(110) TiMnRuSn surface [F-43m], 6.5 Å thin film by DFT-PBEsol → D(E) averaged from about 0.2 eV below to about 0.2 eV above E_F 0.828 states/eV per atom, spin polarization near the Fermi level -48.04 %, largest atomic spin magnetic moment 3.355 Bohr magnetons
PtAuCuIn [I-4m2] by DFT-r2SCAN → lattice parameter along the a axis 4.025 angstrom, lattice parameter c 7.927 angstrom, ρ_calc 14.75 g/cc, ⟨d_NN⟩ 2.824 angstrom, smallest interatomic separation 2.824 angstrom
purple plague (AuAl2), niobium dopant on a gold site (NbAu), site fraction 1/8 by r2SCAN+rVV10 → D(E) averaged from about 0.4 eV below to about 0.4 eV above E_F 0.290 states/eV per atom
CoAsO4 [Pnc2] by DD-RSH-CAM → computed largest energy gap near the Fermi level 4.848 eV, computed gap between the highest occupied and lowest unoccupied levels 4.848 eV
ordered Sr1.25Ca0.75Si [Pm] by DFT-r2SCAN → lattice parameter along the a axis 8.113 angstrom, length of lattice vector b 4.986 angstrom, lattice parameter c 9.212 angstrom
(110) TiVZn4 surface [P4/mmm], 3.8 Å thin film by WC → electron work function 3.45 eV
MnCoSi2 [P4/mmm] by DFT-r2SCAN → lattice parameter along the a axis 3.848 angstrom, lattice parameter c 2.796 angstrom
Zr5Ru4Ni [P4/mmm], (101) surface, 9.5 Å film by DFT-HSE06 → electron work function 3.57 eV
Cs2Zn3S4 [Ibam], neutral zinc monovacancy (VZn) (site 1 of 2), vs. pure elements, 36 atoms/cell by r2SCAN+D4 (remark: doubtful: it includes the strain energy of another functional's geometry) → E_form 4.44 eV
HgTeSe2 [C2/m], freestanding sheet, N = 5 layers by HSEsol → computed energy gap 1.06 eV
NbRuRhAl, (110) surface slab, ca. 8 Å thick, outermost aluminum exchanged for titanium by DFT-HSE06 → computed energy gap 0.00 eV
RbK3Ag2Sb2 [Pm], neutral antimony antisite on the silver site (SbAg), simulation box of 32 atoms by r2SCAN+D3(BJ) → computed gap between the highest occupied and lowest unoccupied levels 0.000 eV